Calculations on aqueous Ge–Si hydrolysis (cluster: GeH(SiH3)2-SiH3, model for: SiGe, reagent: H2O, assisting species: NH3) (3 further explicit waters, etchant at 1 mol/L, direct path with no adduct) with LC-ωPBE-D3(BJ)/SMD//B3LYP-D4 (remark: this method missed its lab check; ωB97M-V's barriers for Ge and SiGe are far above those from measured etch rates) yield an activation free energy at 25 °C (largest rise from the reactants or any earlier minimum) of 188.0 kJ/mol and a log₁₀(k_TST/s⁻¹) per bond (25 °C, [etchant] = 1 M) of -20.1.

Calculations on Ge–Ge oxidation in GeH(OH)2–GeH3 (Ge cluster model) by ClO⁻(aq) (3 further explicit waters, etchant at 1 mol/L, multistep oxidation) with ωB97M-V/C-PCM//B3LYP-D4 (remark: this method missed its lab check; only the oxidant's O transfer was searched, and its Cl transfer may be much faster; ωB97M-V's barriers for Ge and SiGe are far above those from measured etch rates) yield an activation free energy at 25 °C (largest rise from the reactants or any earlier minimum) of 74.1 kJ/mol and a log₁₀(k_TST/s⁻¹) per bond (25 °C, [etchant] = 1 M) of -0.2.

With ωB97M-V/C-PCM//B3LYP-D4, we obtain for the aqueous oxidation of the Si-Ge bond of SiH-Ge at a corner of a ten-atom cage cut from silicon and capped with H, as on a (111) face, with Si elsewhere (a cluster model of SiGe) by peracetic acid (3 further explicit waters, etchant at 1 mol/L, one-step oxidation) (remark: this method missed its lab check; ωB97M-V's barriers for Ge and SiGe are far above those from measured etch rates) an activation free energy at 25 °C (largest rise from the reactants or any earlier minimum) of 141.7 kJ/mol and a log₁₀(k_TST/s⁻¹) per bond (25 °C, [etchant] = 1 M) of -12.0.

Calculations on the oxidation of SiF3-Si(SiH3)2GeH3 (a cluster analogue of SiGe) at its Si-Si linkage by H2O2 in aqueous media (3 further explicit waters, etchant at 1 mol/L, multistep oxidation) with ωB97M-V/SMD//B3LYP-D4 (remark: this method missed its lab check) yield an activation free energy at 25 °C (largest rise from the reactants or any earlier minimum) of 58.6 kJ/mol, a log₁₀(k_TST/s⁻¹) per bond (25 °C, [etchant] = 1 M) of 2.5 and an Eyring log(k2/M⁻¹ s⁻¹) per bond at 25 °C and infinite dilution of 2.5.